First-principles data

Q: What does HSE06 give for In-site Al in Ca₂Au₃InGa₄ [P4̄m2] (1 in 4) (remark: doubtful)?
A: The electronic density of states near the Fermi level (within about 0.4 eV) is 0.324 states/eV per atom.

Task: estimate the PBEsol result for YRh₂Sn [I4/mmm].
Answer: electronic density of states near the Fermi level (within about 0.4 eV) 0.449 states/eV per atom